{"formula": "(010)-oriented HfSiO₄ surface", "sg": "Cmmm, orthorhombic", "case": "film thickness 9.8 Å", "xc": "HSE06@PBE", "computed E_gap [eV]": 2.99, "experiment": "bulk HfSiO4 (amorphous): band gap 6.0 eV"}
{"formula": "lithium niobium bismuth oxide (Li₂NbBiO₆)", "sg": "R-3, rhombohedral", "case": "(11-20) slab, film thickness 10.4 Å", "xc": "PBEsol", "computed E_gap [eV]": 0.97}
{"formula": "SiGeCOS", "sg": "Cc, monoclinic", "xc": "r²SCAN0", "computed E_gap [eV]": 4.35}
{"formula": "(311)-oriented Ni surface", "case": "film thickness 9.4 Å", "xc": "PBEsol", "computed E_gap [eV]": 0.00, "experiment": "bulk Ni (Fm-3m): band gap 0 eV (a metal, no gap)"}
{"formula": "3C-SiC", "sg": "F-43m, cubic", "xc": "LDA", "computed E_gap [eV]": 1.36, "experiment": "band gap 2.3 eV (β, sphalerite, 298 K)"}
{"formula": "(001)-oriented Li₄PH surface", "sg": "I4₁/a, tetragonal", "case": "film thickness 15.1 Å", "xc": "HSE06@PBE", "computed E_gap [eV]": 2.05}
{"formula": "Sr3Fe2O5", "sg": "Immm", "case": "(010) surface, 7.6 Å film", "xc": "r2SCAN", "computed E_gap [eV]": 0.00}
{"formula": "Mg₄Ca₂AsN₃", "sg": "Cm, monoclinic", "xc": "HSE06+D4", "computed E_gap [eV]": 0.72}